- gaseous SiCl2(SMe), name: dichloro(methanethiolato)silicon: PBE0-D3(BJ)//ωB97X-D3(BJ) (remark: not checked against measurements) first vertical ionization energy 8.31 eV, adiabatic ionization energy 7.17 eV, EA (vertical) 1.53 eV, adiabatic electron affinity (AEA) 2.48 eV, first VDE of the corresponding monoanion 3.30 eV
- gaseous Hf(O)H2, name: dihydridooxohafnium: B2GP-PLYP-D3(BJ)//ωB97X-D3(BJ) (remark: not checked against measurements) first vertical ionization energy 10.23 eV, adiabatic ionization energy (rearranged cation) 7.45 eV, EA (vertical) 1.34 eV, adiabatic electron affinity (AEA) 1.41 eV, first VDE of the corresponding monoanion 1.49 eV
- gaseous As(vinyl)2, name: divinylarsenic: ωB97M-V//ωB97X-D3(BJ) (remark: not checked against measurements) first vertical ionization energy 7.40 eV, adiabatic ionization energy 7.35 eV, EA (vertical) 1.13 eV, adiabatic electron affinity (AEA) 1.25 eV, first VDE of the corresponding monoanion 1.27 eV
- gaseous InFI, name: fluoroiodoindium: PBE0-D3(BJ)//ωB97X-D3(BJ) (remark: not checked against measurements) first vertical ionization energy 8.85 eV, adiabatic ionization energy 8.06 eV, adiabatic electron affinity (AEA) 3.14 eV
- gaseous InF3(py), name: trifluoro(pyridine)indium: B2GP-PLYP-D3(BJ)//ωB97X-D3(BJ) (remark: not checked against measurements) first vertical ionization energy 11.11 eV, adiabatic ionization potential (cation consists of loosely bound fragments) 10.50 eV, EA (vertical) 0.63 eV, adiabatic electron affinity (AEA) 1.20 eV, first VDE of the corresponding monoanion 1.56 eV
- gaseous In(O2CH)2, name: bis(formato)indium: CCSD(T)//ωB97X-D3(BJ) (remark: not checked against measurements) first vertical ionization energy 8.65 eV, adiabatic ionization energy 7.44 eV, EA (vertical) 2.11 eV, adiabatic electron affinity (AEA) 2.87 eV, first VDE of the corresponding monoanion 3.68 eV
- gaseous Sn(NEtMe)3, name: tris(ethylmethylamido)tin: PBE0-D3(BJ)//ωB97X-D3(BJ) (remark: not checked against measurements) first vertical ionization energy 6.38 eV, EA (vertical) 1.32 eV, adiabatic electron affinity (AEA) 2.15 eV, first VDE of the corresponding monoanion 2.51 eV
- gaseous SeCl(NEtMe), name: chloro(ethylmethylamido)selenium: B2GP-PLYP-D3(BJ)//ωB97X-D3(BJ) (remark: not checked against measurements) first vertical ionization energy 8.59 eV, adiabatic electron affinity (anion is a weakly bound complex of fragments) 1.69 eV, E(neutral) − E(anion) at the optimised anion geometry (weakly bound fragments) 4.16 eV
- gaseous SOF, name: fluorooxosulfur: B2GP-PLYP-D3(BJ)//ωB97X-D3(BJ) (remark: not checked against measurements) first vertical ionization energy 10.00 eV, adiabatic ionization energy 9.80 eV, EA (vertical) 0.92 eV, first VDE of the corresponding monoanion 1.56 eV
- gaseous MnMe, name: methylmanganese: CCSD(T)//ωB97X-D3(BJ) (remark: a ground state's spin is unsure) first vertical ionization energy 6.75 eV
- gaseous AlH(OMe), name: hydrido(methoxo)aluminium: ωB97M-V//ωB97X-D3(BJ) (remark: not checked against measurements) first vertical ionization energy 7.60 eV, adiabatic ionization energy 6.71 eV, EA (vertical) 0.81 eV, adiabatic electron affinity (AEA) 1.21 eV, first VDE of the corresponding monoanion 1.51 eV
- gaseous IrH(PF3)2, name: hydridobis(trifluorophosphine)iridium: B2GP-PLYP-D3(BJ)//ωB97X-D3(BJ) (remark: not checked against measurements) first vertical ionization energy 9.21 eV, adiabatic ionization energy 8.14 eV, EA (vertical) 1.50 eV, adiabatic electron affinity (AEA) 2.20 eV, first VDE of the corresponding monoanion 2.82 eV
- gaseous GeH2(iBu), name: dihydrido(isobutyl)germanium: PBE0-D3(BJ)//ωB97X-D3(BJ) (remark: not checked against measurements) first vertical ionization energy 7.83 eV, adiabatic ionization energy 6.86 eV, EA (vertical) 0.74 eV, adiabatic electron affinity (AEA) 1.42 eV, first VDE of the corresponding monoanion 1.94 eV
- gaseous Ge2H6, name: digermane: B2GP-PLYP-D3(BJ)//ωB97X-D3(BJ) first vertical ionization energy 10.30 eV
- gaseous AlMeF2, name: difluoro(methyl)aluminium: ωB97M-V//ωB97X-D3(BJ) first vertical ionization energy 11.99 eV, adiabatic ionization energy 10.76 eV
- gaseous CrCl3, name: chromium trichloride: B2GP-PLYP-D3(BJ)//ωB97X-D3(BJ) (remark: not checked against measurements) first vertical ionization energy 10.98 eV, EA (vertical) 3.02 eV, adiabatic electron affinity (AEA) 3.74 eV, first VDE of the corresponding monoanion 4.34 eV
- gaseous Zr(NH2)4, name: tetraamidozirconium: r2SCAN-D4//ωB97X-D3(BJ) (remark: not checked against measurements) first vertical ionization energy 8.14 eV, adiabatic ionization energy 7.78 eV
- gaseous Fe(CO)3, name: tricarbonyliron: B2GP-PLYP-D3(BJ)//ωB97X-D3(BJ) (remark: not checked against measurements; spin-contaminated) first vertical ionization energy 7.74 eV
- gaseous Ti(CH2SiMe3)Cl3, name: trichloro(trimethylsilylmethyl)titanium: B2GP-PLYP-D3(BJ)//ωB97X-D3(BJ) (remark: not checked against measurements) first vertical ionization energy 9.82 eV, EA (vertical) 1.55 eV, adiabatic electron affinity (AEA) 2.14 eV, first VDE of the corresponding monoanion 2.57 eV
- gaseous Mo(SiH3)F5, name: pentafluoro(silyl)molybdenum: r2SCAN-D4//ωB97X-D3(BJ) (remark: not checked against measurements) first vertical ionization energy 10.25 eV, adiabatic ionization energy (rearranged cation) 7.00 eV, EA (vertical) 2.45 eV, adiabatic electron affinity (AEA) 3.31 eV, first VDE of the corresponding monoanion 3.86 eV
- gaseous ScCl3(NHMe2), name: trichloro(dimethylamine)scandium: B2GP-PLYP-D3(BJ)//ωB97X-D3(BJ) (remark: not checked against measurements) first vertical ionization energy 10.72 eV, adiabatic ionization potential (cation consists of loosely bound fragments) 9.59 eV, adiabatic electron affinity (AEA) 0.40 eV, first VDE of the corresponding monoanion 1.22 eV
- gaseous Co(OMe)2, name: dimethoxocobalt: B2GP-PLYP-D3(BJ)//ωB97X-D3(BJ) (remark: not checked against measurements) first vertical ionization energy 8.87 eV, adiabatic ionization energy 8.45 eV
- gaseous BMe2(StBu), name: (tert-butanethiolato)dimethylborane: ωB97M-V//ωB97X-D3(BJ) (remark: not checked against measurements) first vertical ionization energy 9.15 eV, adiabatic ionization energy 8.56 eV
- gaseous InMe2(PH3), name: dimethyl(phosphine)indium: r2SCAN-D4//ωB97X-D3(BJ) (remark: not checked against measurements) first vertical ionization energy 6.18 eV, adiabatic ionization energy 5.33 eV, EA (vertical) 0.51 eV, adiabatic electron affinity (anion is a weakly bound complex of fragments) 1.03 eV, E(neutral) − E(anion) at the optimised anion geometry (weakly bound fragments) 1.45 eV
- gaseous [GaH3]2, name: gallium trihydride dimer: r2SCAN-D4//ωB97X-D3(BJ) (remark: this method's mean absolute error is over its lab check's limit) first vertical ionization energy 10.46 eV
- gaseous TaF4(OiPr), name: tetrafluoro(isopropoxo)tantalum: PBE0-D3(BJ)//ωB97X-D3(BJ) (remark: not checked against measurements) first vertical ionization energy 11.61 eV, adiabatic ionization energy 10.04 eV, adiabatic electron affinity (AEA) 0.71 eV, first VDE of the corresponding monoanion 2.02 eV
- gaseous ZrCl4(SMe2), name: tetrachloro(dimethyl sulfide)zirconium: PBE0-D3(BJ)//ωB97X-D3(BJ) (remark: not checked against measurements) first vertical ionization energy 9.70 eV, adiabatic ionization potential (cation consists of loosely bound fragments) 8.81 eV, EA (vertical) 0.93 eV, adiabatic electron affinity (AEA) 1.31 eV, first VDE of the corresponding monoanion 1.68 eV
- gaseous SiHBrI, name: bromoiodosilyl radical: B2GP-PLYP-D3(BJ)//ωB97X-D3(BJ) (remark: not checked against measurements) first vertical ionization energy 8.34 eV, EA (vertical) 1.69 eV, adiabatic electron affinity (AEA) 2.59 eV, first VDE of the corresponding monoanion 3.19 eV
- gaseous ZnEt(OSiH3), name: ethyl(siloxo)zinc: ωB97M-V//ωB97X-D3(BJ) (remark: not checked against measurements) first vertical ionization energy 10.19 eV, adiabatic ionization energy 9.48 eV, adiabatic electron affinity (AEA) 0.12 eV, first VDE of the corresponding monoanion 1.14 eV
- gaseous SiMe3(NEt2), name: (diethylamino)trimethylsilane: PBE0-D3(BJ)//ωB97X-D3(BJ) (remark: not checked against measurements) first vertical ionization energy 7.55 eV, adiabatic ionization energy 7.19 eV
- gaseous AlH2I, name: dihydridoiodoaluminium: CCSD(T)//ωB97X-D3(BJ) first vertical ionization energy 9.87 eV, adiabatic ionization energy 9.50 eV
- gaseous Rh(iPr-amd)(CO)2, name: dicarbonyl(N,N'-diisopropylacetamidinato)rhodium: B2GP-PLYP-D3(BJ)//ωB97X-D3(BJ) (remark: not checked against measurements) first vertical ionization energy 7.61 eV, adiabatic ionization energy 7.30 eV, adiabatic electron affinity (AEA) 0.48 eV, first VDE of the corresponding monoanion 1.50 eV